Calculated properties

Crystal & Space group & System & Functional & Remark & Result \\
\hline
dissociation of adsorbed HN(CH$_3$)$_2$ into N(CH$_3$)$_2$* and H* on Al-terminated NiAl(100) & - & - & rev-vdW-DF2 & - & N-H separation at the saddle point for the dissociating bond 1.53 Å; magnitude of the imaginary frequency at the transition state in the rigid-slab approximation 1202 cm-1; net adsorbate charge at the transition state from Bader analysis -0.93 e; ΔZPE‡ (forward) -0.26 eV \\
monoclinic ZrO$_2$ & - & Mg at the Zr position next to N at the O position, charge 0, spin 1/2, on the O site with 3 Zr at a mean 2.09 Å, about C1 symmetry, nucleus: O with 3 Zr at 2.15 to 2.22 Å and 1 Mg at 2.28 Å, 2.68 Å from the atom with the most spin & HSE06 & - & smallest-magnitude principal value of the ¹⁷O hyperfine tensor -3.59 MHz; intermediate-magnitude principal value of the ¹⁷O hyperfine tensor -3.73 MHz; ¹⁷O principal hyperfine coupling constant (largest in magnitude) -13.7 MHz; core contribution to the ¹⁷O Fermi contact term 2.52 MHz \\
Ga dangling bond back-bonded to three N atoms near the interface of SiO$_2$ on the polar faces of GaN & - & 0.7 Å into the GaN from interface 1, the Ga face, (0001), of GaN against SiO2, total charge 0, reaction: among the atoms of Ga-H + NH3, a step that breaks Ga-H and N-H and forms Ga-N and H-H & HSE06 & one path at one site in one model; a more direct path may be much lower; not checked against measurements & saddle-point energy measured from the neutral passivated site and a gas-phase NH$_3$ molecule at infinite separation 0.29 eV \\
bare cubic TaN(100), distorted & - & surface Ta atom (bonded to 5 N, and to S of the adsorbate; 0.7 Å below the adsorbate-free surface's top heavy atom) beside intact adsorbed thiophene, coverage 0.65 per nm² & r2SCAN+rVV10 & the thin slab distorts; the surface is metastable, as it has a lower form & distance from Ta to its nearest bonded N neighbour 2.19 Å; Ta-N bond length (max) 2.25 Å; r(Ta_surf–S_ads) 2.62 Å \\
V$_2$AlC & P6$_3$/mmc & O$_\text{i}$ migration, highest TS for 2D diffusion in the (001) plane, O coordination: 2 Al + 1 V & r²SCAN & - & Bader charge on O -1.66 e; O Bader volume 11.3 Å3 \\
NH$_2$NH adsorbed on a (110) molybdenum surface already carrying 2.3 acetylacetonate groups per square nanometer & - & 1.75 nm² cell, acac: acetylacetonate & RPBE//rev-vdW-DF2 & the same calculation in rev-vdW-DF2 missed its lab check on clean surfaces; the layer has a lower arrangement that the search missed & formation energy relative to NH$_3$(g) and H$_2$(g) 1.18 eV \\
near-interfacial V_Si center in a Si$_4$O$_5$N$_2$-on-Si(001) stack & - & 0.6 Å from interface 2 into the Si, bonds to 2 O and 2 Si & r²SCAN & one site in one model; one charge is only metastable; includes a wider rearrangement of the stack; its rebonding leaves an atom further out short of a bond; the same calculation in HSE06 missed its lab check & +2/0 trap level above the silicon valence band edge -0.53 eV \\
surface reaction SiI$_2$CH$_3$(a) → CH$_3$(a) + SiI$_2$(a) on (Sc,Si)-terminated ScSi(010) in the c < a < b axis convention & - & - & RPBE//rev-vdW-DF2 & only an estimate, as no saddle converged; a reactant or product has no intact minimum; further bonds break past the saddle & intrinsic activation energy of the surface step, from the adsorbed reactant 0.58 eV \\
gas-phase dissociative ionization e⁻ + V(NtBu)H3 → VH3⁺ (rearranged) + NtBu + 2 e⁻ & - & - & PBE0-D3(BJ)//ωB97X-D3(BJ) & not checked against measurements & thermodynamic threshold (T = 0 K) 10.80 eV \\
monoclinic HfO$_2$ & P2$_1$/c & S at the O position next to S at the O position, most stable geometry for each charge state & r²SCAN & not checked against measurements & lowest principal value of the elastic dipole tensor for q = +2, E$_F$ = E$_{VBM}$ (positive = expansive) 1.4 eV; middle principal elastic dipole moment at charge +2, Fermi level at VBM (sign convention: positive expands the crystal) 13.5 eV; maximum eigenvalue of the elastic dipole tensor P$_{ij}$ for q = +2 and E$_F$ = E$_{VBM}$ (positive = expansive) 32.4 eV \\
H/Si(110) (initially one H atop each surface Si) with 4.8 × 10¹⁴ cm⁻² of added HCl & - & recoil ejection of H from the surface, one trajectory with 4.299 eV imparted along the outward normal to H lying 0.81 Å below the uppermost atom and held to the surface by 1 H-Si bond, 1.25 nm² surface cell at 0 K & r2SCAN molecular dynamics & - & local magnetic moment in the atomic spheres of the H at 1.92 fs 0.00 Bohr magnetons; local magnetic moment in the atomic spheres of the H at 4.11 fs 0.00 Bohr magnetons; local magnetic moment in the atomic spheres of the H at 6.99 fs 0.24 Bohr magnetons; local magnetic moment in the atomic spheres of the H at 11.06 fs 0.34 Bohr magnetons; local magnetic moment in the atomic spheres of the H at 18.39 fs 0.37 Bohr magnetons; local magnetic moment in the atomic spheres of the H at 25.87 fs 0.38 Bohr magnetons \\
amorphous indium gallium zinc oxide with an atomic ratio of In:Ga:Zn = 3:2:1 & - & In atom (neighbours O at 2.10, 2.13, 2.14 and 2.34 Å; H at 1.77 Å; nearest metal Zn at 2.93 Å; 1.77 Å from the defect) at an O vacancy holding one H (charge -1; as H on metal; the missing O was bonded to 2 In, 1 Ga and 1 Zn; nearest metals Ga at 1.6 Å, In at 2.1 Å, In at 2.2 Å, Zn at 2.9 Å and Zn at 3.0 Å) & LAK ΔSCF on r2SCAN geometries & not checked against measurements; a learned potential made the glass; it may ionize in a larger cell; metals trap two of the electrons, and in HSE06 such forms are almost never as stable as charge +1; without the cell's charged background, about 0.2 eV higher per unit of positive charge & ΔBE(In 3d) relative to the In mean in the defect-free film -0.40 eV \\
[CH3][N]1[SiH]2[N]([CH3])[C]12[CH3] adsorbed on Ni/Si-terminated NiSi(010) (axes b < a < c) & - & - & detailed balance with unit sticking on rev-vdW-DF2 & this method missed its lab check on binding energies; a pose with a barely broken bond is lower; some starts fell apart, so it may be short-lived & log10(k$_d$/s⁻¹) for desorption at 200 °C -12.7; log10(k$_d$/s⁻¹) for desorption at 300 °C -6.7; log10(k$_d$/s⁻¹) for desorption at 400 °C -2.6 \\
amorphous Ga-Zn-O with Ga:Zn = 2:1 & - & O atom (bonded to 2 Ga and 1 Zn; 2.79 Å from the defect) at interstitial H (charge -1; as a hydroxyl; nearest metals Ga at 2.5 Å, Zn at 2.5 Å, Zn at 2.5 Å, Ga at 3.0 Å and Ga at 3.0 Å) & HSE06 on r2SCAN geometries & such values missed their lab check; a learned potential made the glass; metals trap two of the electrons; includes a lasting rearrangement of the glass & oxygen-17 quadrupolar coupling C_Q 5.70 MHz \\
gas-phase reaction W(PF3)5 → W(PF3)4 + PF3 & - & - & a collision-limit estimate on CCSD(T)//PBE0-D3(BJ) & not checked against measurements & log10(k∞,max/s⁻¹) at 200 °C -1.5; log10(k∞,max/s⁻¹) at 300 °C 2.0; log10(k∞,max/s⁻¹) at 400 °C 4.5 \\
hydrogen interstitial (H_i) in amorphous In-W oxide with In:W = 14:1 & - & - & HSE06 (relaxed in HSE06) & a learned potential made the glass; not checked against measurements; some of its traps are shallow in r2SCAN, and may ionise in a larger cell & standard deviation over sites of the energy difference ΔE (hydroxyl adjacent to two trapped electrons minus hydride) at charge -1 0.37 eV \\